First-principles data

compound, case, functional, remark, per-pair energy of adding charges to the surfaces of the bare film (negative means energetically favourable) [eV]
"substrate-free Hf₀.₅Zr₀.₅O₂ film with a thickness of 8 cation layers, cut parallel to the (101) plane of the polar Pca21 crystal", "polar axis c, Hf and Zr in alternate planes, with 1 × (O²⁻ added on the positive face and O²⁻ taken off on the negative face) per 37 Å² cell", LDA on r2SCAN+rVV10 geometries, not checked against measurements; includes the effect of the field from its faces' net charge; the bare film is only metastable; it may have no barrier to the lower form; only metastable, 0.563